Q: What does r2SCAN+rVV10 give for amorphous Si51Ca49 oxide (remark: a learned potential made the glass)?
A: The mass per unit volume is 2.828 g/cm^3, the elastic modulus is 71.710 GPa, the mean cation coordination number is 5.013, the average bond length d_avg is 2.075 Å and the energy of formation ΔE_f is -3.212 eV per atom.

Q: What does r2SCAN+rVV10 give for a-SiO2-ZrO2 (molar ratio 75:25) (remark: a learned potential made the glass)?
A: The volumetric mass density is 2.85 g/cm^3.

Q: What does r2SCAN+rVV10 give for a-Se87P13 (remark: a learned potential made the glass)?
A: The volumetric mass density is 4.01 g/cm^3.

Q: What does r2SCAN+rVV10 give for a-SiO2-Al2O3 (molar ratio 81:19) (remark: a learned potential made the glass)?
A: The volumetric mass density is 2.33 g/cm^3.

Task: estimate the r2SCAN+rVV10 result for a-Al2O3-In2O3-SnO2 (molar ratio 30.2:28.6:41.3) (remark: a learned potential made the glass).
Answer: mass per unit volume 5.624 g/cm^3, elastic modulus 128.668 GPa, mean cation coordination number 5.273, average bond length d_avg 2.010 Å and energy of formation ΔE_f -2.293 eV per atom

Q: What does r2SCAN+rVV10 give for a-Ga2O3-In2O3-ZnO (34.7 mol% ZnO and 21.5 mol% In2O3, balance Ga2O3) (remark: a learned potential made the glass)?
A: The mass per unit volume is 5.769 g/cm^3, the elastic modulus is 107.578 GPa, the mean cation coordination number is 4.785, the average bond length d_avg is 1.991 Å and the energy of formation ΔE_f is -1.863 eV per atom.

Task: estimate the r2SCAN+rVV10 result for a-Ta2O5-La2O3 (molar ratio 85:15) (remark: a learned potential made the glass).
Answer: volumetric mass density 7.34 g/cm^3

Q: What does r2SCAN+rVV10 give for amorphous Sb57Ge13Se30 (remark: a learned potential made the glass)?
A: The mass per unit volume is 5.635 g/cm^3, the elastic modulus is 29.435 GPa, the average number of nearest neighbors per atom is 2.950, the average bond length d_avg is 2.727 Å and the energy of formation ΔE_f is -0.011 eV per atom.

Task: estimate the r2SCAN+rVV10 result for a-Al2O3-Na2O-TiO2 (molar ratio 53.2:27:19.8) (remark: a learned potential made the glass).
Answer: mass per unit volume 2.821 g/cm^3, elastic modulus 91.498 GPa, mean cation coordination number 4.698, average bond length d_avg 2.023 Å and energy of formation ΔE_f -2.998 eV per atom

Q: What does r2SCAN+rVV10 give for a-SiO2-GeO2 (molar ratio 73:27) (remark: a learned potential made the glass; the cells have voids)?
A: The volumetric mass density is 2.61 g/cm^3.

Q: What does r2SCAN+rVV10 give for a-SiO2-Al2O3 (molar ratio 75.8:24.2) (remark: a learned potential made the glass)?
A: The mass per unit volume is 2.390 g/cm^3, the elastic modulus is 77.888 GPa, the mean cation coordination number is 4.065, the average bond length d_avg is 1.681 Å and the energy of formation ΔE_f is -3.000 eV per atom.

Q: What does r2SCAN+rVV10 give for a-SnO2-In2O3-SiO2-Ga2O3 (molar ratio 59.5:10.7:21.4:8.3) (remark: a learned potential made the glass)?
A: The mass per unit volume is 5.760 g/cm^3, the elastic modulus is 115.514 GPa, the mean cation coordination number is 5.406, the average bond length d_avg is 2.009 Å and the energy of formation ΔE_f is -2.001 eV per atom.

Task: estimate the r2SCAN+rVV10 result for amorphous WO3-doped In2O3 (21.4 mol% WO3) (remark: a learned potential made the glass).
Answer: mass per unit volume 6.987 g/cm^3, elastic modulus 97.764 GPa, mean cation coordination number 5.699, average bond length d_avg 2.127 Å and energy of formation ΔE_f -1.874 eV per atom

Q: What does r2SCAN meta-GGA give for Co60Hf19B16Si5 metallic glass (remark: a learned potential made the glass)?
A: The volumetric mass density is 10.2 g/cm^3.

Q: What does r2SCAN+rVV10 give for amorphous Hf76Si24 oxide (remark: a learned potential made the glass)?
A: The mass per unit volume is 7.666 g/cm^3, the elastic modulus is 126.117 GPa, the mean cation coordination number is 5.794, the average bond length d_avg is 2.024 Å and the energy of formation ΔE_f is -3.517 eV per atom.

Task: estimate the r2SCAN+rVV10 result for amorphous Ga2O3/In2O3-doped ZnO (7.3 mol% Ga2O3 and 4.5 mol% In2O3) (remark: a learned potential made the glass).
Answer: volumetric mass density 5.56 g/cm^3

Task: estimate the r2SCAN meta-GGA result for Ca52W27Ni11Hf10 metallic glass (remark: a learned potential made the glass).
Answer: mass per unit volume 5.359 g/cm^3, average number of nearest neighbors per atom 11.967, average bond length d_avg 3.368 Å and energy of formation ΔE_f 0.267 eV per atom

Q: What does r2SCAN+rVV10 give for a-La2O3-TiO2-Ta2O5 (molar ratio 29.3:57.1:13.6) (remark: a learned potential made the glass)?
A: The mass per unit volume is 5.896 g/cm^3, the elastic modulus is 96.720 GPa, the mean cation coordination number is 6.424, the average bond length d_avg is 2.227 Å and the energy of formation ΔE_f is -3.500 eV per atom.

Q: What does r2SCAN+rVV10 give for amorphous Ge41As20Sn8Te31 (remark: a learned potential made the glass)?
A: The volumetric mass density is 5.49 g/cm^3.

Task: estimate the r2SCAN+rVV10 result for a-SiO2-MgO (molar ratio 65:35) (remark: a learned potential made the glass).
Answer: mass per unit volume 2.579 g/cm^3, elastic modulus 82.008 GPa, mean cation coordination number 4.220, average bond length d_avg 1.775 Å and energy of formation ΔE_f -2.960 eV per atom

Q: What does r2SCAN+rVV10 give for amorphous In50Sn27Ga14Al9 oxide (remark: a learned potential made the glass)?
A: The volumetric mass density is 6.25 g/cm^3.

Task: estimate the r2SCAN+rVV10 result for a-Si0.89B0.11O0.4N1.03 (remark: a learned potential made the glass).
Answer: mass per unit volume 2.905 g/cm^3, elastic modulus 207.550 GPa, mean cation coordination number 3.928, average bond length d_avg 1.697 Å and energy of formation ΔE_f -1.489 eV per atom

Q: What does a learned potential give for a-Se45.6As38Sb9S7.4?
A: The density (d) is 4.307 g/cm^3, the atomic number density ρ_0 is 33.339 atoms/nm³ and the average number of nearest neighbors per atom is 2.497.

Task: estimate the r2SCAN+rVV10 result for a-Ta2O5-ZrO2 (molar ratio 39.9:60.1) (remark: a learned potential made the glass).
Answer: volumetric mass density 6.98 g/cm^3

Q: What does r2SCAN+rVV10 give for a-SiO2-SrO (molar ratio 90:10) (remark: a learned potential made the glass)?
A: The mass per unit volume is 2.450 g/cm^3, the elastic modulus is 64.396 GPa, the mean cation coordination number is 4.159, the average bond length d_avg is 1.753 Å and the energy of formation ΔE_f is -2.999 eV per atom.

Q: What does r2SCAN+rVV10 give for a-Si0.65Mg0.35O1.26N0.26 (remark: a learned potential made the glass)?
A: The mass per unit volume is 2.805 g/cm^3, the elastic modulus is 115.357 GPa, the mean cation coordination number is 4.245, the average bond length d_avg is 1.808 Å and the energy of formation ΔE_f is -2.629 eV per atom.

Task: estimate the r2SCAN+rVV10 result for amorphous Sn56In44 oxide (remark: a learned potential made the glass).
Answer: mass per unit volume 6.724 g/cm^3, elastic modulus 127.335 GPa, mean cation coordination number 5.849, average bond length d_avg 2.112 Å and energy of formation ΔE_f -1.772 eV per atom

Q: What does r2SCAN+rVV10 give for amorphous Ge27Te36Se27S10 (remark: a learned potential made the glass)?
A: The mass per unit volume is 4.640 g/cm^3, the elastic modulus is 18.806 GPa, the average number of nearest neighbors per atom is 2.570, the average bond length d_avg is 2.495 Å and the energy of formation ΔE_f is -0.087 eV per atom.

Task: estimate the r2SCAN meta-GGA result for Zr50Nb29Ta14Ni7 metallic glass (remark: a learned potential made the glass).
Answer: mass per unit volume 8.369 g/cm^3, average number of nearest neighbors per atom 12.537, average bond length d_avg 3.083 Å and energy of formation ΔE_f 0.100 eV per atom

Task: estimate the r2SCAN+rVV10 result for a-Se95In5 (remark: a learned potential made the glass).
Answer: mass per unit volume 4.350 g/cm^3, elastic modulus 12.734 GPa, average number of nearest neighbors per atom 2.168, average bond length d_avg 2.417 Å and energy of formation ΔE_f 0.022 eV per atom

Task: estimate the r2SCAN+rVV10 result for a-Se43S30As27 (remark: a learned potential made the glass).
Answer: volumetric mass density 3.75 g/cm^3

Q: What does r2SCAN+rVV10 give for a-Al2O3-SiO2-SrO (molar ratio 40.8:31:28.2) (remark: a learned potential made the glass)?
A: The mass per unit volume is 3.116 g/cm^3, the elastic modulus is 84.004 GPa, the mean cation coordination number is 4.731, the average bond length d_avg is 2.001 Å and the energy of formation ΔE_f is -3.201 eV per atom.